Calculated properties

Formula	System	Theory	Remark	Change in atomic-sphere s occupancy Δn$_s$ (same atom, with the defect minus without)
low-density a-InGaZnO$_4$ model with ρ = 5.24 g·cm⁻³	In atom (with a share of the trapped electrons; neighbours O at 2.16, 2.17, 2.32 and 2.39 Å; nearest metal Ga at 2.64 Å; 2.59 Å from the defect) at an O vacancy holding one H (charge -1; as H on metal; the missing O was bonded to 2 Ga and 1 Zn; nearest metals Ga at 2.0 Å, Ga at 2.2 Å, In at 2.6 Å, Zn at 2.6 Å and Ga at 3.3 Å)	r2SCAN	a learned potential made the glass; it may ionize in a larger cell; metals trap two of the electrons, and in HSE06 such forms are almost never as stable as charge +1	0.15